Calculated properties

Cu2GeTe3 in Imm2 was studied in DFT-PBEsol (remark: metallic, and in good metals electrons carry most of the heat; the lattice part leaves out scattering by electrons, so may be too high), where its Wiedemann-Franz electronic thermal conductivity κel at 300 K in PBEsol with spin-orbit coupling equals 9.800 W/(m·K), its lowest ω_opt(Γ) (< 0 if imaginary) equals 46.13 cm^-1, its average lattice thermal conductivity at 300 K equals 9.467 W/(m·K) and its κl,avg (300 K, no isotope scattering) equals 9.712 W/(m·K). In experiments on Cu2GeTe3 (phase not stated), the thermal conductivity is 13 W/(m K) (sample with excess Te).

Cu3AsSe4 in P-43m was studied in PET-OMat-S (machine-learned potential) (remark: metallic, and in good metals electrons carry most of the heat; the lattice part leaves out scattering by electrons, so may be too high), where its κe at 300 K (Wiedemann–Franz, r2SCAN) equals 16.00 W/(m·K), its lowest ω_opt(Γ) (< 0 if imaginary) equals 52.67 cm^-1, its average lattice thermal conductivity at 300 K equals 3.107 W/(m·K) and its κl,avg (300 K, no isotope scattering) equals 3.126 W/(m·K). When Cu3AsSe4 (I-42m) is measured, the thermal conductivity is 1.92 W/(m K) (298 K).